{"compound": "bare (100) face of MgO", "system": "C atom (bonded to N and 3 C; one of 2 alike) of intact adsorbed W(NtBu)2(NMe2)2, coverage 0.57 per nm²", "method": "r2SCAN+rVV10", "length of the C–N bond [angstrom]": 1.44, "internuclear distance of the carbon-carbon bond [angstrom]": 1.54, "height above the topmost non-hydrogen atom of the adsorbate-free surface [angstrom]": 5.6}